{"compound": "an O vacancy with added S near the interface of amorphous Al2O3 on amorphous InGaZnO4", "system": "0.6 Å into the amorphous Al2O3 from interface 1", "method": "HSE06 hybrid DFT", "remark": "one site in one model; this method missed its lab check", "A_iso(33S) of the atom with the highest spin population, q = +1 [MHz]": 15.5}
{"compound": "O vacancy with added S near the amorphous Al2O3/amorphous In3GaZn2O8 interface", "system": "0.4 Å from interface 1 on the amorphous In3GaZn2O8 side", "method": "HSE06 hybrid DFT", "remark": "one site in one model; this method missed its lab check", "A_iso(33S) of the atom with the highest spin population, q = +1 [MHz]": 31.7}
{"compound": "O vacancy with added S near the amorphous HfO2/amorphous InGa3Zn2O8 interface", "system": "0.7 Å from interface 1 on the amorphous InGa3Zn2O8 side", "method": "HSE06 hybrid DFT", "remark": "one site in one model; its depth differs with its charge; this method missed its lab check", "A_iso(33S) of the atom with the highest spin population, q = +3 [MHz]": 35.0}
{"compound": "an O vacancy with added S near the interface of amorphous HfO2 on amorphous InGaZn4O7", "system": "0.2 Å into the amorphous HfO2 from interface 1", "method": "HSE06 hybrid DFT", "remark": "one site in one model; this method missed its lab check", "A_iso(33S) of the atom with the highest spin population, q = +3 [MHz]": 29.1}
{"compound": "V_O with added S near the a-SiO2/a-InGaZnO4 interface (model 2)", "system": "1.7 Å from interface 1 on the amorphous SiO2 side", "method": "HSE06 hybrid DFT", "remark": "one site in one model; this method missed its lab check", "A_iso(33S) of the atom with the highest spin population, q = +1 [MHz]": 25.1}
{"compound": "O vacancy with added S near the amorphous Al2O3/amorphous InGaZn4O7 interface", "system": "0.2 Å from interface 1 on the amorphous Al2O3 side", "method": "HSE06 hybrid DFT", "remark": "one site in one model; this method missed its lab check", "A_iso(33S) of the atom with the highest spin population, q = +3 [MHz]": 24.4}